First-principles data

| formula | method | average segregation energy per defect [eV] | grain boundary energy per unit area [J/m²] | excess volume per unit area [Å] |
|---|---|---|---|---|
| a (10-14) grain boundary in Ru with S in hole 1 | PET-MAD (a learned potential) | -1.72 | 0.553 | 0.551 |